DFT results

We ran PBE+U on SrCeO3 in P3m1 (-1.5% biaxial strain in the (0001) plane) and found that its computed band gap is 2.25 eV.
We ran optB88-vdW on C40 CrSi2 (+1.2% uniaxial strain along [0001]) and found that its hole mass (harmonic mean over directions) is 1.135 m_e. In the lab, unstrained CrSi2 (C40, P6222) shows a hole mass of 5 m_e (density-of-states, approximate).